With r2SCAN+U, we obtain for CrNbO$_6$Ti (P4$_2$nm) a formation enthalpy of -2.9 eV per atom.

Calculations on Ba3Zn2P4 (C2/m) with r2SCAN+rVV10 yield an rms vibrational amplitude of P in the a direction at 298 K of 0.089 Å, an rms displacement of P along the b axis at 298 K of 0.109 Å and an rms displacement of P along c at 298 K of 0.094 Å.